PET-OMat-S (machine-learned potential) gives ScZrTi2Sb2 (I4mm, tetragonal) a mean atomic volume of 21 Å3/atom.
DFT (PBEsol) gives MgCdCu2 (Fm-3m, cubic) (remark: without LO-TO splitting) a top zone-centre optical mode of 257 cm^-1.